{"compound": "bare monoclinic HfO2(001)", "system": "F atom (in C5HF6O2; bonded to C, and to Hf of the surface) of reacted hexafluoroacetylacetone (enol) (split into C5HF6O2 (on Hf and O) and H (on O)), coverage 0.95 per nm²", "method": "r2SCAN ΔSCF on r2SCAN+rVV10 geometries", "remark": "its lab check passed, but had no case like this; the surface is metastable, as it has a lower form; other products may be lower", "core-level F 1s binding energy (from the vacuum level of the adsorbate-free surface, calibrated to one measured line) [eV]": 693.21}
{"compound": "AlN(0001) slab with three F adatoms per four first-layer Al atoms", "system": "surface F atom (bonded to Al; 0.1 Å below the adsorbate-free surface's top heavy atom; one of 4 alike) beside intact adsorbed PH3, coverage 1.00 per nm²", "method": "HSE06 ΔSCF on r2SCAN+rVV10 geometries", "remark": "its lab check passed, but had no case like this; the slab has an unscreened polarization field; the slab's own field lowers the top's lines by roughly 0.55 eV against the substrate's; a bond of the surface opens", "core-level F 1s binding energy (from the vacuum level of the adsorbate-free surface, calibrated to one measured line) [eV]": 690.48}
{"compound": "hydroxylated (0001) slab of hexagonal La2O3 (OH coverage: 10.0 nm⁻²)", "system": "F atom (bonded to La of the surface; accepting 3 H bonds from O) of reacted F2 (split into 2 × F (on La)), coverage 0.83 per nm²", "method": "HSE06 ΔSCF on r2SCAN+rVV10 geometries", "remark": "its lab check passed, but had no case like this; one of several forms of this termination; the surface is metastable, as it has a lower form; other products may be lower; a little less sure, as it converged slowly", "core-level F 1s binding energy (from the vacuum level of the adsorbate-free surface, calibrated to one measured line) [eV]": 686.45}
{"compound": "clean Ta(110)", "system": "F atom (in F4W; bonded to W) of reacted WF6 (split into F4W (on Ta) and 2 × F (on Ta)), coverage 0.81 per nm²", "method": "r2SCAN ΔSCF on r2SCAN+rVV10 geometries", "remark": "its lab check passed, but had no case like this; other products may be lower", "core-level F 1s binding energy (from the Fermi level, calibrated to one measured line) [eV]": 684.37}
{"compound": "bare NiSi(010), in the setting Pnma, whose b is the shortest axis", "system": "F atom (bonded to Si; one of 2 alike) of intact adsorbed SiF2, coverage 0.89 per nm²", "method": "r2SCAN ΔSCF on r2SCAN+rVV10 geometries", "remark": "its lab check passed, but had no case like this; the thin slab distorts; the surface is metastable, as it has a lower form; at best metastable, as a reacted form is lower", "core-level F 1s binding energy (from the Fermi level, calibrated to one measured line) [eV]": 685.64}
{"compound": "W(110), with half a layer of O in threefold hollows (2×1)", "system": "F atom (in F5Mo; bonded to Mo; F-Mo 1.82 Å) of reacted MoF6 (split into F5Mo (on O and W) and F (on W)), coverage 0.88 per nm²", "method": "r2SCAN ΔSCF on r2SCAN+rVV10 geometries", "remark": "its lab check passed, but had no case like this; other products may be lower", "core-level F 1s binding energy (from the Fermi level, calibrated to one measured line) [eV]": 684.38}
{"compound": "Si(100)-(2×1):H,NH2 with one of each on every dimer and all NH2 along the same edge of the row", "system": "F atom (bonded to B; one of 3 alike) of intact adsorbed BF3, coverage 0.85 per nm²", "method": "PBEsol ΔSCF on r2SCAN+rVV10 geometries", "remark": "its lab check passed, but had no case like this", "core-level F 1s binding energy (from the vacuum level of the adsorbate-free surface, calibrated to one measured line) [eV]": 690.01}
{"compound": "(0001) surface of β-Si3N4 with 6.0 F/nm² and 6.0 NH/nm²", "system": "surface F atom (bonded to Si, and to Al of the adsorbate; level with the adsorbate-free surface's top heavy atom) beside intact adsorbed AlMe3, coverage 0.67 per nm²", "method": "HSE06 ΔSCF on r2SCAN+rVV10 geometries", "remark": "its lab check passed, but had no case like this; at best metastable, as a reacted form is lower", "core-level F 1s binding energy (from the vacuum level of the adsorbate-free surface, calibrated to one measured line) [eV]": 692.55}
{"compound": "monoclinic HfO2(001) between Ti3AlC(001) electrodes", "system": "added F atom (bonded to 1 Al at 1.90 Å and 4 Ti at 2.13 to 2.17 Å; 4.1 Å into the electrode from the electrode's outer plane) at interstitial F (4.1 Å into the electrode from the electrode's outer plane) in a stack", "method": "LAK ΔSCF on r2SCAN geometries", "remark": "atoms' shifts narrowly missed their lab check; one small model of the interface; the stack's own moments are left out", "core-level F 1s binding energy (from the Fermi level, calibrated to one measured line) [eV]": 687.48}
{"compound": "bare Cu(111)", "system": "F atom (bonded to S; F-S 1.69 Å; one of 2 alike) of intact adsorbed SF4, coverage 1.14 per nm²", "method": "RPBE ΔSCF on r2SCAN+rVV10 geometries", "remark": "its lab check passed, but had no case like this", "core-level F 1s binding energy (from the Fermi level, calibrated to one measured line) [eV]": 684.90}
{"compound": "TiN(001)–amorphous HfO2–TiN(001) junction", "system": "added F atom (bonded to 2 Hf at 2.14 Å and 1 Ti at 2.17 Å; 2.0 Å into the amorphous HfO2 from the electrode's outer plane) at F on O's site (2.0 Å into the amorphous HfO2 from the electrode's outer plane) in a stack", "method": "r2SCAN ΔSCF", "remark": "atoms' shifts narrowly missed their lab check; one small model of the interface; the stack has a lower, rebuilt form; the oxide's binding energies are probably too high", "core-level F 1s binding energy (from the Fermi level, calibrated to one measured line) [eV]": 687.07}
{"compound": "bare MgO(100)", "system": "F atom (in F5W; bonded to W; one of 2 alike) of the adsorbed product of the step WF6 → WF5* + F*, coverage 0.71 per nm²", "method": "r2SCAN ΔSCF on r2SCAN+rVV10 geometries", "remark": "its lab check passed, but had no case like this; the product may have lower forms", "core-level F 1s binding energy (from the vacuum level of the adsorbate-free surface, calibrated to one measured line) [eV]": 688.91}
{"compound": "clean (0001)-oriented α-Al2O3 surface", "system": "F atom (bonded to C) of intact adsorbed CH2F2, coverage 0.73 per nm²", "method": "HSE06 ΔSCF on r2SCAN+rVV10 geometries", "remark": "its lab check passed, but had no case like this", "core-level F 1s binding energy (from the vacuum level of the adsorbate-free surface, calibrated to one measured line) [eV]": 693.94}
{"compound": "hydroxylated bixbyite In2O3(111), with 3.4 bridging OH per nm²", "system": "F atom (in F5W; bonded to W; F-W 1.84 Å; one of 2 alike) of the adsorbed product of the step O-H* + WF6 → O-WF5* + HF, coverage 0.56 per nm²", "method": "r2SCAN ΔSCF on r2SCAN+rVV10 geometries", "remark": "its lab check passed, but had no case like this; the product may have lower forms; less sure, as electrons probably drifted into a level that the hole pulls down", "core-level F 1s binding energy (from the vacuum level of the adsorbate-free surface, calibrated to one measured line) [eV]": 690.65}
{"compound": "clean C54 TiSi2(001) surface", "system": "F atom (bonded to Ti of the surface) of reacted TaF5 (split into F4Ta (on Si and Ti) and F (on Ti)), coverage 0.64 per nm²", "method": "r2SCAN ΔSCF on r2SCAN+rVV10 geometries", "remark": "its lab check passed, but had no case like this; the thin slab distorts; the surface is metastable, as it has a lower form; other products may be lower", "core-level F 1s binding energy (from the Fermi level, calibrated to one measured line) [eV]": 683.65}
{"compound": "bare TiN(100)", "system": "F atom (bonded to Si, and to Ti of the surface; one of 2 alike) of intact adsorbed SiF2, coverage 0.86 per nm²", "method": "PBEsol ΔSCF on r2SCAN+rVV10 geometries", "remark": "its lab check passed, but had no case like this", "core-level F 1s binding energy (from the Fermi level, calibrated to one measured line) [eV]": 686.07}
{"compound": "SnO2(110) (rutile, fluorinated, 4.7 terminal F nm⁻² + 4.7 bridging F nm⁻²)", "system": "surface F atom (bonded to Mo of the adsorbate; 0.9 Å above the adsorbate-free surface's top heavy atom) beside reacted MoO2Cl2 (turned into Cl2FMoO2 (with F from the slab, on F and Sn)), coverage 0.78 per nm²", "method": "PBEsol ΔSCF on r2SCAN+rVV10 geometries", "remark": "its lab check passed, but had no case like this; other products may be lower", "core-level F 1s binding energy (from the vacuum level of the adsorbate-free surface, calibrated to one measured line) [eV]": 690.71}
{"compound": "a-Si2N2O with 1.7 NH2/nm², 3.4 OH/nm² and 3.4 NH/nm²", "system": "F atom (bonded to W; one of 6 alike) of intact adsorbed WF6, coverage 0.85 per nm²", "method": "r2SCAN ΔSCF on r2SCAN+rVV10 geometries", "remark": "its lab check passed, but had no case like this; one small patch, and a learned potential made the glass; the surface is metastable, as it has a lower form; a bond of the surface opens; less sure, as electrons probably drifted into a level that the hole pulls down", "core-level F 1s binding energy (from the vacuum level of the adsorbate-free surface, calibrated to one measured line) [eV]": 689.53}